Computed values

- ScGa2AlN4 (space group Cm): DFT (LDA) conduction-band effective mass 0.25 m₀
- W4SeS7 (space group Cm), -2.4% biaxial strain in the (100) plane: GFN1-xTB (tight binding) (remark: doubtful) conduction-band effective mass 0.64 m₀
- Cs2LiVS4 (space group Fddd), -1.2% uniaxial strain along [010]: DFT-PBEsol conduction-band effective mass 1.52 m₀
- CdMnS2 (space group Cm): DFT-PBEsol conduction-band effective mass 0.26 m₀
- rhombohedral PbZn4SeTe4 (space group #160): DFT (LDA) (remark: doubtful: the gap is so narrow that the bands may be inverted) conduction-band effective mass 0.58 m₀
- ZnIn2O4 (space group Pnma), -1.2% uniaxial strain along [100]: DFT-PBEsol conduction-band effective mass 0.23 m₀
- trigonal Cd4Hg2SSe5 (space group #156): mBJ conduction-band effective mass 0.13 m₀
- SbNb2PO10 (space group Pm): DFT-PBE conduction-band effective mass 0.79 m₀